Calculated properties

We ran hybrid DFT (HSE06) on Mn on Si's site in 4H-SiC (space group P63mc) (4H polytype, charge 0, spin 3/2, on the hexagonal site of Si, about C3v symmetry, nucleus: C with 4 Si at 1.87 to 1.89 Å, 4.76 Å from the atom with the most spin, mean of 3 alike) (remark: may be spin-contaminated) and found that its smallest-magnitude principal component of the carbon-13 HFC tensor is 1.50 MHz, its middle principal component of the carbon-13 HFC tensor (ordered by magnitude) is 1.54 MHz, its ¹³C hyperfine tensor eigenvalue with the largest absolute value is 2.44 MHz and its core-polarization correction to the ¹³C Fermi-contact hyperfine coupling is -0.08 MHz.